r2SCAN meta-GGA gives phosphorus replacing carbon (next to 6 Nb) in Nb3WAl2C2 [P3m1, trigonal] (1 of 8 replaced) an energy of substitution of 1.78 eV.
r2SCAN meta-GGA gives phosphorus replacing arsenic in Hf6MnAs2 [P-62m, hexagonal] (1 of 6 replaced) an energy of substitution of -0.32 eV.